DFT results

orthorhombic Pt3Si, mobile electrons; r²SCAN + spin-orbit coupling (remark: The undoped crystal's own electrons and holes change the coefficient by 10 μV/K or more up to 10²¹ per cm³ at 300 K, up to 10²¹ at 600 K and up to 10²¹ at 900 K, and the second set's often at heavier doping and lower temperature too. Those values, of which some even have their sign reversed, hang on the overlap, and on giving electrons and holes the same relaxation time); Seebeck coefficient at 900 K and a carrier concentration of 1e+18 cm⁻³: 4 uV/K; Seebeck coefficient at 900 K and a carrier concentration of 1e+19 cm⁻³: 4 uV/K; Seebeck coefficient at 900 K and a carrier concentration of 1e+20 cm⁻³: 2 uV/K; Seebeck coefficient at 900 K and a carrier concentration of 1e+21 cm⁻³: -13 uV/K
calcium thioaluminate (CaAl2S4) (space group Pnma, no. 62), calculated at 300 K; r²SCAN; frequency at which the normalised accumulated lattice thermal conductivity reaches 50%: 58 cm⁻¹; frequency at which the normalised accumulated lattice thermal conductivity reaches 90%: 169 cm⁻¹